InAlP₂:Be (P-4m2, 12.5% of Al sites, [Be] = 1.4×10²¹ cm⁻³), chemically ordered alloy, periodic neutral impurities, r2SCAN lattice of the undoped host, spin-orbit coupling neglected by TASK on r2SCAN geometries (remark: the same calculation in HSE06 missed its lab check) → c-axis optical effective mass of the pure host with the Fermi level rigidly shifted to give the same hole density 0.706 m_e, rigid-band in-plane (⊥ c) optical effective mass of the undoped host at the same hole density 0.662 m_e